{"formula": "orthorhombic cesium cadmium neptunium selenide CsCdNpSe3", "sg": "Cmcm", "xc": "r2SCAN+rVV10", "CBM effective mass [m_e]": 1.90}
{"formula": "AlTaO4", "sg": "I41/a", "xc": "r2SCAN", "CBM effective mass [m_e]": 2.50}
{"formula": "K2NiPuO6", "sg": "I4/mmm", "xc": "r2SCAN+U", "CBM effective mass [m_e]": 3.10}
{"formula": "C6H6AgBF4N4", "sg": "Pc", "xc": "r2SCAN+rVV10", "CBM effective mass [m_e]": 2.80}
{"formula": "rhombohedral calcium manganese tungsten oxide Ca2MnWO6", "sg": "R3", "xc": "r2SCAN+U", "CBM effective mass [m_e]": 6.10}
{"formula": "cubic HeZn6O6", "sg": "Pm-3", "xc": "r2SCAN", "CBM effective mass [m_e]": 0.32}
{"formula": "monoclinic cesium thallium chromium bromide Cs3Tl3CrBr8", "sg": "C2/m", "xc": "r2SCAN+U+rVV10", "CBM effective mass [m_e]": 4.40}
{"formula": "SrSnS3", "sg": "Pnma", "xc": "r2SCAN", "CBM effective mass [m_e]": 0.66}
{"formula": "cubic gadolinium vanadium fluoride GdVF6", "sg": "Fm-3m", "xc": "r2SCAN+U", "CBM effective mass [m_e]": 9.00}
{"formula": "triclinic Ba2CmMoO6", "sg": "P-1", "xc": "r2SCAN+U", "CBM effective mass [m_e]": 1.10}
{"formula": "orthorhombic ordered Mg0.5Cd0.5Te", "sg": "Pmc2_1", "xc": "r2SCAN+rVV10", "CBM effective mass [m_e]": 0.17}
{"formula": "triclinic C14H24Cl2N4O10", "sg": "P-1", "xc": "r2SCAN+rVV10", "CBM effective mass [m_e]": 12.00}
{"formula": "orthorhombic Nd2NiO4", "sg": "Cmce", "xc": "r2SCAN+U", "CBM effective mass [m_e]": 0.94}
{"formula": "rhombohedral Cs2RbK2CuSb2", "sg": "R-3m", "xc": "r2SCAN+rVV10", "CBM effective mass [m_e]": 0.25}
{"formula": "orthorhombic Rb5CuO2(CO3)", "sg": "Pmm2", "xc": "r2SCAN", "CBM effective mass [m_e]": 0.85}
{"formula": "trigonal cesium mercury tantalum chloride CsHgTaCl6", "sg": "P312", "xc": "r2SCAN+rVV10", "CBM effective mass [m_e]": 5.80}